| formula | space group | method | result |
|---|---|---|---|
| C26H36Cd2N2Se6 | P-1 | r2SCAN+rVV10 | effective hole mass 2° away from the [01−1] direction 1.7 m0; hole effective mass at 4 degrees from the crystallographic a direction 13 m0 |
| HfGeSe6 | C2/m | r2SCAN+rVV10 | effective mass of holes at 17° to the c-axis 0.27 m0; b-axis hole effective mass 0.46 m0; hole effective mass at 17° from the a* axis 3.8 m0 |
| Na3Cu3As2 | R-3m | r2SCAN | hole effective mass in the ab plane 0.51 m0; hole mass parallel to the c-axis 1.7 m0 |
| Rb3H2I | P-3m1 | r2SCAN+rVV10 | hole effective mass in the ab plane 3.3 m0; hole mass parallel to the c-axis 2.1 m0 |
| Sc2VO4(AsO4) | I-4m2 | r2SCAN | hole effective mass in the ab plane 2.9 m0; hole mass parallel to the c-axis 6.5 m0 |
| Cu2WSe4 | P-42m | r2SCAN+rVV10 | hole effective mass in the ab plane 0.81 m0; hole mass parallel to the c-axis 1.9 m0 |
| SbP3O9 | C2221 | r2SCAN | b-axis hole effective mass 2.0 m0; hole mass parallel to the c-axis 2.3 m0; effective mass of holes in the a direction 3.0 m0 |
| AgCd5Cl12 | C2/m | r2SCAN+rVV10 | hole effective mass at 24 degrees from the crystallographic a direction 20 m0 |
| C14H18CuMo4N10O13 | P-1 | r2SCAN+rVV10 | effective mass of holes at 13° to the c-axis 18 m0; hole mass 17° off the (010) normal 36 m0 |
| Tl2MnBrCl3 | Immm | r2SCAN+U+rVV10 | hole mass parallel to the c-axis 1.6 m0; b-axis hole effective mass 3.4 m0; effective mass of holes in the a direction 4.1 m0 |
| InUBr6 | C2/m | r2SCAN+rVV10 | effective hole mass 3° away from the [101] direction 0.73 m0; effective hole mass 7° away from the [10−1] direction 1.8 m0; b-axis hole effective mass 23 m0 |
| SnS2 | P63/mmc | r2SCAN+rVV10 | hole effective mass in the ab plane 1.1 m0; hole mass parallel to the c-axis 1.0 m0 |
| C10H7Br3N2O | P-1 | r2SCAN+rVV10 | effective hole mass 16° away from the [1−10] direction 5.5 m0; effective hole mass 19° away from the [110] direction 8.7 m0; effective mass of holes at 4° to the ab-plane normal 35 m0 |
| Sc11Sb3O24 | P1 | r2SCAN | hole effective mass at 4 degrees from the crystallographic a direction 2.5 m0; effective mass of holes at 14° to the b-axis 7.5 m0; effective mass of holes at 2° to the ab-plane normal 10 m0 |
| Cs6Ni5F16 | Cmce | r2SCAN+U | effective mass of holes in the a direction 23 m0 |
| TlBeF3 | Pnma | r2SCAN | effective mass of holes in the a direction 3.4 m0; b-axis hole effective mass 6.6 m0; hole mass parallel to the c-axis 10 m0 |